Computed values

Crystal & System & Theory & Remark & Representative Co-to-nearest-Co distance [Å] & Typical nearest-neighbour distance from Co to Si [Å] & Representative Si-to-nearest-Si distance [Å] \\
\hline
CoSi in the amorphous state & melt-quenched, ferromagnetic initial moments & DFT (PBEsol) & a learned potential made the glass & 2.53 & 2.23 & 2.51 \\